Q: What does DFT-HSE06 give for ZnSe(110) (film 6.1 angstroms in thickness)?
A: The valence band maximum below the vacuum level is 6.35 eV.
In experiments on the (110) surface of ZnSe (F-43m), the ionisation energy is 6.82 eV ((110) face, photothreshold).

Task: estimate the DFT-r2SCAN result for S substituting for P in TiAgZn3P4 in P-43m (1 in 16).
Answer: energy of substitution -1.84 eV

Task: estimate the DFT-PBEsol result for a Pt-for-Ir substitution (Pt(Ir)) (site 1 of 2) in Ir₂TiHfSi₄ in Pm (1-in-8 replacement).
Answer: unit-cell edge length a 4.682 Å, lattice parameter b 3.867 Å, unit-cell edge length c 6.439 Å, mean distance between the dopant and its 7 nearest neighbours 2.669 Å and atomic volume change ΔΩ/Ω_0 0.472 %

Q: What does HSE06@PBE give for BiTlS₂ in R3̄m?
A: The theoretical minimum vertical band gap is 0.905 eV.
Experimentally, it has a band gap of 0.4 eV.